First-principles data

| crystal | space group | theory | result |
|---|---|---|---|
| ScPtZn₃ | P2₁/m | r²SCAN | field gradient Vzz (Pt) -13.7 ×10²¹ V/m²; field gradient's asymmetry (Pt) 0.41 |
| IrCuSn4 | I4/mcm | r²SCAN | field gradient Vzz (Ir) 0.77 ×10²¹ V/m²; field gradient's asymmetry (Ir) 0.00; quadrupole coupling size (Ir) 15.2 MHz; highest NQR line (Ir) 7.60 MHz |
| Rh₅Pt | Amm2 | r²SCAN | field gradient Vzz (Pt) -1.03 ×10²¹ V/m²; field gradient's asymmetry (Pt) 0.93 |
| HfTiAuIn | P4mm | r²SCAN | field gradient Vzz (Hf) 11.1 ×10²¹ V/m²; quadrupole coupling size (Hf) 906 MHz; highest NQR line (Hf) 194 MHz |
| Sc₂PtSn | P4/mmm | r²SCAN | field gradient Vzz (Pt) 8.83 ×10²¹ V/m²; field gradient's asymmetry (Pt) 0.00 |
| Hf2Au8Al | Immm | r²SCAN | field gradient Vzz (Hf) 10.2 ×10²¹ V/m²; field gradient's asymmetry (Hf) 0.74; quadrupole coupling size (Hf) 829 MHz; highest NQR line (Hf) 167 MHz |
| PdPt₄Cu₄ | I4/mmm | r²SCAN | field gradient Vzz (Pt) 4.89 ×10²¹ V/m²; field gradient's asymmetry (Pt) 0.15 |
| Bi₄HgS₇ | Cm | r2SCAN+rVV10 | field gradient Vzz (Hg) -52.3 ×10²¹ V/m²; field gradient's asymmetry (Hg) 0.08; quadrupole coupling size (Hg) 489 MHz; highest NQR line (Hg) 245 MHz |